{"formula": "amorphous InGaZnO4 of low density (4.75 g/cm³)", "case": "In atom (neighbours O at 2.05, 2.07, 2.10, 2.17 and 2.35 Å; nearest metal Zn at 2.91 Å; 4.66 Å from the defect) at interstitial H (charge 0; as H on metal; nearest metals Zn at 1.7 Å, Ga at 2.0 Å, Zn at 3.3 Å, Zn at 3.7 Å and In at 3.7 Å)", "xc": "r²SCAN", "remark": "a learned potential made the glass; the structure isn't a minimum in HSE06; this method's Ga and In couplings were 30 to 70% too small in two measured radicals; the isotropic part lacks core polarization; this form is never the stable one in HSE06", "Fermi contact term for ¹¹⁵In [MHz]": -54.0, "smallest-magnitude principal value of the ¹¹⁵In hyperfine tensor [MHz]": -51.3, "¹¹⁵In A-tensor principal value (middle by absolute value) [MHz]": -54.1, "¹¹⁵In A-tensor principal value (largest by absolute value) [MHz]": -56.6}
{"formula": "a-SiO₂ with OH coverage of 4.1 nm⁻²", "case": "N atom (in C5H15N2Si; bonded to 2 C and Si) of the adsorbed product of the step O-H* + SiMe2(NMe2)2 → O-SiMe(NMe2)2* + CH4, areal coverage of 0.69 per square nanometer", "xc": "r2SCAN+rVV10", "remark": "one small patch, and a learned potential made the glass; the surface is metastable, as it has a lower form; the product may have lower forms", "length of the N–C bond [angstrom]": 1.45, "length of the N–Si bond [angstrom]": 1.70, "z coordinate relative to the highest non-hydrogen atom of the slab without adsorbate [angstrom]": -0.1}